At the DFT (r2SCAN) level, Hf at the Σ7 (321)/[-111] symmetric tilt GB in bcc Mo (substituting on the most compressed Mo site, one solute atom per 0.93 nm²) (remark: this method missed its lab check) shows a segregation energy relative to a substitutional site in bulk Mo (negative = favorable segregation) of 0.43 eV.